{"compound": "cesium platinum oxide (CsPtO2)", "space_group": "Cmcm", "method": "HSE", "calculated smallest valence-to-conduction band separation at the same k-point [eV]": 1.64}
{"compound": "Np2ClF6", "space_group": "Immm", "method": "r2SCAN+U", "g(EF) [per eV per atom]": 0.57}
{"compound": "Ba2PuO2(AsO4)2", "space_group": "C2/m", "method": "r²SCAN", "calculated smallest valence-to-conduction band separation at the same k-point [eV]": 1.80, "calculated fundamental gap including spin–orbit effects [eV]": 1.50}
{"compound": "YGeS", "space_group": "P4/nmm", "method": "HSE", "calculated E_gap [eV]": 0.00}